* B27 titanium monosilicide, (001) surface plane, 9.9 Å film: rev-vdW-DF2 (remark: doubtful: it includes the strain energy of another functional's geometry) surface energy 2.7 J/m²